Calculated properties

## CeRh2Sn2 [P4/nmm]
DFT (r2SCAN) results
nearest-neighbour Rh–Sn distance: 2.57 Å
nearest-neighbour Ce–Rh distance: 3.42 Å

## Co$_{2}$Zr$_{13}$ [No. 2]
DFT (r2SCAN) results
nearest-neighbour Zr–Co distance: 2.51 Å
shortest Zr–Zr bond length: 2.99 Å